1. 4H-silicon carbide, lithium on the carbon site, 4H polytype, quasi-cubic (k) C site, charge +1, Li relaxed off the site, like an interstitial beside a vacancy: DFT-PBEsol (remark: from a small supercell, whose images affect the defect strongly; sensitive to a small gap between the defect's levels) stretching force constant between Li and C (the nearest C among the neighbors of Li and of its starting site) 5.2 eV/Å², stretching force constant between Li and C (the 2nd to 3rd nearest C among the neighbors of Li and of its starting site) 4.4 eV/Å², stretching force constant between Li and Si (the 2 nearest Si among the neighbors of Li and of its starting site) 5.6 eV/Å², stretching force constant between Li and Si (the 3rd to 4th nearest Si among the neighbors of Li and of its starting site) 3.9 eV/Å², stretching force constant between Li and Si (the 5th nearest Si among the neighbors of Li and of its starting site) 3.4 eV/Å², stretching force constant between Li and Si (the 6th nearest Si among the neighbors of Li and of its starting site) 3.8 eV/Å²
2. rhombohedral perovskite LAO, calcium–hydrogen complex (Ca_La–H_i), in its lowest form at each charge: HSEsol (remark: rough, as the host's stress is far from linear; the pair may not be bound; not checked against measurements) relaxation volume (charge -2, Fermi level at the valence band top) 4.7 Å³, relaxation volume (charge -2, Fermi level at the conduction band bottom) 8.2 Å³, slope of the formation energy with tensile biaxial strain in the (001) plane (charge -2, Fermi level at the valence band top) -6 meV/%, slope of the formation energy with tensile strain under uniaxial stress along [100] (charge -2, Fermi level at the valence band top, minimum over orientations) -148 meV/%, slope of the formation energy with tensile strain under uniaxial stress along [100] (charge -2, Fermi level at the valence band top, maximum over orientations) 74 meV/%